DFT results

[WC] ZrSi, film, in (010) orientation,, thickness ≈ 8 Å, Sn substituted for the outermost Si: workfunction = 4.2 eV
[PET-OMAD-S (machine-learned potential)] CuSn₄(010) surface (space group Ccce), 18.1 Å thick film: surface energy γ = 0.4 J m-2
[LDA] HfSnSi₂O₈ (space group I-4m2), neutral vacancy on the O sublattice (V_O) (2-fold site), 36-atom supercell: theoretical largest energy gap near the Fermi level = 1.063 eV, theoretical energy of the lowest unoccupied state relative to the highest occupied state = 0.830 eV
[HSE06@PBE] Ga2O3, (100) film, about 12 Å thick, with In for the outermost Ga: theoretical smallest direct gap = 3.691 eV
[PBEsol] rutile-type SiO₂(001) surface, 5.4 Å thick film: average nearest-neighbor distance = 1.675 Å, film thickness measured between the outermost atomic centers = 5.792 Å, closest atom–atom distance = 1.674 Å
[PBEsol] BaSrZrSnO₆ (space group Pmmm) (remark: doubtful): hole effective mass (harmonic mean over directions) = 1.145 m_0
[PBEsol+D3] Mg₃ZnS₄(11-20) surface (space group R-3m), 7.3 Å thick film: CBM depth below vacuum = 3.3 eV
[PBE] ZB InP, neutral P self-interstitial (Pᵢ), 32-site supercell, μ_P at the P-rich limit: ΔEf = 3.1 eV
[LDA] HfPtS4 (space group P2/m), sheet, 1 layer (remark: doubtful: the cell's symmetry or starting geometry may have kept it from a lower structure): E_vac − E_VBM = 6.2 eV
[r2SCAN] Fe₃NiAsP (space group Pmn2₁): DOS within ~0.4 eV of EF = 0.585 states/eV per atom, spin polarization P close to the Fermi level = -30.48 %, largest atomic spin magnetic moment = 2.173 Bohr magnetons
[r2SCAN+D3(BJ)] Nb₂W₂S₅Te₃ (space group Pm): formation enthalpy = -0.8 eV atom⁻¹
[r2SCAN] L12 HfAl₃(111) surface (space group Pm-3m), 16.4 Å thick film (remark: doubtful: it includes the strain energy of another functional's geometry): surface energy γ = 1.1 J m-2
[PBEsol] GaBAl₂N₄ (space group Pm): formation enthalpy = -1.1 eV atom⁻¹
[r2SCAN] HfGeO4 (space group C2/c), V substituting for Hf, 1 in 4 (remark: doubtful): total spin magnetic moment of the cell = 1 Bohr magnetons
[PBE] MgCd₅S₃Te₃ (space group Pm), neutral vacancy on the S sublattice (V_S) (next to 2 Cd and 2 Mg), vs. pure elements, 24 atoms/cell: ΔEf = 3.0 eV
[SevenNet-l3i5 (machine-learned potential)] Cd₃TeS₂ (space group Cm), I-on-Te substitution (I_Te), 1 of 6 replaced: ΔE_sub = -0.3 eV